RuPt$_{2}$Ni$_{2}$Al$_{5}$ (P4mm) by PET-OMat-S (machine-learned potential) => ΔH$_{f}$ -0.79 eV/atom
Zr$_{2}$IrP (P-1), Ti$_\text{Zr}$ center (next to 3 Ir and 4 P), substitution level 1/16 by r2SCAN+SOC => density of states within about 0.4 eV of the Fermi energy 0.617 states/eV per atom
Ca$_{3}$IrIn$_{3}$Ge$_{2}$ (P-62m) by HSE (remark: doubtful: it includes the strain energy of another functional's geometry) => ΔH$_{f}$ -0.57 eV/atom
Nb$_{6}$CuAsP (P-6) by LDA (VWN) => density of states within about 0.4 eV of the Fermi energy 0.781 states/eV per atom